DFT results

Q: What does r²SCAN give for VFeP (space group P2_1/m)?
A: The ΔEf is -0.69 eV per atom.

Task: estimate the r2SCAN+U result for CsCoVF6 (space group P-1).
Answer: average Cs Bader charge 0.95 e, average Co Bader charge 1.56 e, average V Bader charge 2.13 e and average F Bader charge -0.77 e

Q: What does r2SCAN+rVV10 give for K4Tc2OCl10 (space group I4/mmm)?
A: The Tc–O nearest-neighbor distance is 1.87 Å, the Tc–Cl nearest-neighbor distance is 2.38 Å and the K–Cl nearest-neighbor distance is 3.15 Å.

Task: estimate the r²SCAN result for BaRuRhGe2 (space group I-4m2).
Answer: stiffness matrix element C11 166 GPa, stiffness matrix element C12 67.0 GPa, stiffness matrix element C13 42.0 GPa, stiffness matrix element C33 69.1 GPa, stiffness matrix element C44 50.7 GPa and stiffness matrix element C66 74.0 GPa